Formula & Space group & Functional & B$_{0}$ [GPa] & measured \\
\hline
Ag2TiO3 & P63/mcm & r²SCAN+U & 115 & - \\
Br$_{2}$Cl$_{2}$MgNaRb & Pmc2$_{1}$ & r2SCAN & 23 & - \\
CsGe$_{2}$Te$_{4}$Tl & P2$_{1}$/c & r²SCAN+rVV10 & 16 & - \\
GeSi$_{3}$V$_{2}$ & P4mm & r2SCAN & 174 & - \\
Al$_{3}$O$_{12}$Sc$_{2}$Y$_{3}$ garnet & - & r2SCAN & 171 & - \\
BeIr$_{3}$RuSi$_{2}$ & Pnma & r2SCAN & 272 & - \\
Li2Hf6CON6 & Fm-3m & r2SCAN & 244 & - \\
GaN & P6$_{3}$cm & r2SCAN & 72 & GaN (wurtzite, P63mc): bulk modulus = 195 GPa \\
AlGe & Pbca & r2SCAN & 67 & - \\
Li$_{2}$MgSe$_{2}$ & R3m & r²SCAN+rVV10 & 42 & - \\
MoNa$_{4}$O$_{5}$ & P2$_{1}$/c & r2SCAN & 61 & - \\
Al$_{2}$CO & I$\bar{4}$2d & r²SCAN+rVV10 & 169 & - \\
pyrite-type MgO$_{2}$ & - & r2SCAN & 143 & - \\
YNi2CuZn2 & Cmmm & PBEsol & 130 & - \\
PtRh$_{3}$Sb$_{4}$YZr$_{3}$ & R3m & r2SCAN & 136 & - \\
CoFe$_{3}$Y$_{2}$ & R$\bar{3}$m & r2SCAN & 105 & - \\
delafossite CuN$_{2}$Ta & - & r2SCAN & 220 & - \\
BiIr3S6 & P-31c & r2SCAN & 77 & - \\
PbGa4Ge3Sb4O24 & Pmm2 & r2SCAN & 215 & - \\
BaInLaSe$_{4}$ & P2$_{1}$ & r²SCAN+rVV10 & 36 & - \\
Cs2CaTe2 & Cmc21 & r²SCAN+rVV10 & 16 & - \\
RbNaNb2Se4 & P-3m1 & r²SCAN+rVV10 & 68 & - \\
AlF$_{5}$Sn & P2$_{1}$/c & r2SCAN & 28 & - \\
NRhRuY$_{4}$Zr & Cc & r2SCAN & 96 & - \\
LiMg2Bi2 & C2/m & r²SCAN+rVV10 & 29 & - \\
Ag2MgSiO4 & I-4 & r2SCAN & 112 & - \\
Fe$_{4}$RuSi$_{5}$ & P4/mmm & r2SCAN & 269 & - \\
η-Mn$_{3}$N$_{2}$ & I4/mmm & r2SCAN & 138 & - \\
HgIn$_{2}$Se$_{4}$ & P$\bar{4}$2m & r²SCAN+rVV10 & 37 & - \\
O$_{21}$Sc$_{4}$Si$_{6}$Y$_{2}$ & P2$_{1}$/c & r2SCAN & 152 & - \\
CdNaSb & Pbca & r2SCAN & 38 & - \\
Ca$_{2}$Sb & I4/mmm & r2SCAN & 38 & - \\